Q: What does r²SCAN, without spin-orbit coupling, over all directions give for double perovskite Cs2AgScBr6?
A: The m_e* is 5.95 m_e.

Task: estimate the r²SCAN+rVV10 result for LiNbO3-type MgSnO3.
Answer: m_e* 0.33 m_e

Task: estimate the r²SCAN, without spin-orbit coupling, over all directions result for monoclinic Cu2Ga2SeS3 (space group No. 5).
Answer: m_e* 0.17 m_e

Q: What does r²SCAN, without spin-orbit coupling, over all directions give for tetragonal ScInS3 (space group No. 141)?
A: The m_e* is 0.67 m_e.